According to HSE06 ΔSCF on r²SCAN+rVV10 geometries, a surface Mg atom (bonded to 5 O, and to N of the adsorbate; 0.3 Å above the adsorbate-free surface's top heavy atom) beside the adsorbed product of the step SiMe3(NMe2) → SiMe3* + NMe2* on clean MgO(100) (adsorbed at an areal density of 0.71/nm²) (remark: its lab check passed, but had no case like this; the product may have lower forms) has a Mg 2p3/2 core-level shift with respect to the substrate line of 0.07 eV.